DFT results

When a bilayer of α-In2Se3 (fourfold side down) on α-In2Se3 (fourfold side up) in AcBbA BaAcB stacking (site letters run upward through the stack, cations lowercase and anions uppercase) is calculated with optB86b-vdW (remark: not checked against measurements; sensitive to the choice of valence shells), the vertical distance between the nearest atomic planes of adjacent layers is 3.089 angstrom.
We ran r²SCAN+rVV10 on an R-type WS2 homobilayer with AbA BcB stacking (ε_xx = ε_yy = -1%, atomic planes listed from the bottom, A/B/C for anions and a/b/c for cations) (remark: not checked against measurements) and found that its vertical distance between the nearest atomic planes of adjacent layers is 3.150 angstrom, its ΔV (top vacuum − bottom vacuum) is -50.0 mV, its interlayer shear mode frequency in the rigid-layer approximation is 16.3 cm⁻¹, its interlayer breathing mode frequency in the rigid-layer approximation is 28.7 cm⁻¹, its VB splitting at K (top two bands) is 56 meV and its mean on-site electrostatic potential of the top layer with respect to that of the bottom layer is -49.1 mV.